Calculated properties

transition-state theory on optB88-vdW//r2SCAN+rVV10 gives the reaction [C9H21NO3Si]H* + Hf(NMe2)4 → [C9H21NO3Si]Hf(NMe2)3* + HNMe2 (Hf(NMe2)4 = tetrakis(dimethylamido)hafnium) at a full inhibitor layer of (3-aminopropyl)triethoxysilane (bound by APTES → SiC9H22NO3* + H*; 1.7 per nm²) on a-Si₃N₄ with 4.3 NH₂/nm² and 4.3 NH/nm² (1.16 nm² cell, gas at 10 Pa) (remark: not checked against measurements; an unconfirmed saddle; its edge-sharing tetrahedra may be unusually reactive; one patch of a glass that a learned potential made; the reference layer relaxed to a lower form; the slab has a lower form; with estimated vibrations) an Arrhenius activation energy referenced to the adsorbed state at 250 °C of 0.96 eV, a log10 of the rate constant from the adsorbed state in s⁻¹ at 250 °C of 3.9, a log10 k_r (reverse reaction, k_r in s⁻¹) at 250 °C of 9.4 and a decadic logarithm of the reaction probability per incident molecule at 250 °C of -9.1.

transition-state theory on optB88-vdW//r2SCAN+rVV10 gives the reaction O-H* + Zr(NMe2)4 → O-Zr(NMe2)3* + HNMe2 (Zr(NMe2)4 = tetrakis(dimethylamido)zirconium) at a full inhibitor layer of butanethiol (bound by BuSH + OH* → C4H9S* + H2O; 3.0 per nm²), less one molecule per cell, on hydroxylated m-ZrO₂(-111) with 4.5 bridging OH/nm² (1.33 nm² cell, gas at 10 Pa) (remark: not checked against measurements; an unconfirmed saddle; other bonds change too; with estimated vibrations) an Arrhenius activation energy referenced to the adsorbed state at 250 °C of 0.34 eV, a log10 of the rate constant from the adsorbed state in s⁻¹ at 250 °C of 9.8, a log10 k_r (reverse reaction, k_r in s⁻¹) at 250 °C of 11.0 and a decadic logarithm of the reaction probability per incident molecule at 250 °C of -1.1.

transition-state theory on optB88-vdW//r2SCAN+rVV10 predicts that the reaction Ru(tmm)(CO)3 → Ru(tmm)(CO)2* + CO* (Ru(tmm)(CO)3 = tricarbonyl(trimethylenemethane)ruthenium) at a full inhibitor layer of p-toluidine (bound by toluidine → C7H8N* + ½ H2; 1.9 per nm²), less one molecule per cell, on bare Ru(0001) (1.57 nm² cell, gas at 10 Pa) (remark: not checked against measurements; an unconfirmed saddle; with estimated vibrations) has an Arrhenius activation energy referenced to the adsorbed state at 250 °C of 0.51 eV, a log10 of the rate constant from the adsorbed state in s⁻¹ at 250 °C of 8.1, a log10 k_r (reverse reaction, k_r in s⁻¹) at 250 °C of 6.1 and a log10 of the forward turnover frequency in s⁻¹ at 250 °C, neglecting the reverse reaction of 4.2.

transition-state theory on r2SCAN+rVV10 predicts that the reaction HfCp(NMe2)3 → C11H22HfN3* + H* (by C-H scission; HfCp(NMe2)3 = (cyclopentadienyl)tris(dimethylamido)hafnium) at a full inhibitor layer of (dimethylamino)dimethyl(octyl)silane (bound by SiMe2(nOct)(NMe2) → SiC11H26N* + CH3*; 1.3 per nm²) on bare (110) face of tungsten (1.48 nm² cell, gas at 10 Pa) (remark: not checked against measurements; an unconfirmed saddle; with estimated vibrations) has an Arrhenius activation energy referenced to the adsorbed state at 250 °C of 1.10 eV, a log10 of the pre-exponential factor for the reaction from the adsorbed state in s⁻¹ at 250 °C of 8.2, a log10 of the rate constant from the adsorbed state in s⁻¹ at 250 °C of -2.4, a log10 k_r (reverse reaction, k_r in s⁻¹) at 250 °C of 6.8 and a decadic logarithm of the reaction probability per incident molecule at 250 °C of -13.4.